Computed values

At the HSE06 level, intermetallic Sc2Zn(100) (Pnma, No. 62) (12.3 Å thin film) shows a DOS within ~0.2 eV of E_F of 0.364 states/eV per atom.
According to r2SCAN+rVV10, intermetallic MnFe2Ni3(100) (C2/m, No. 12) (11.1 Å thin film) has a DOS within ~0.2 eV of E_F of 0.852 states/eV per atom, an electron spin polarization in an energy window around E_F of -65.19 % and a largest local magnetic moment (spin contribution) of 3.691 Bohr magnetons.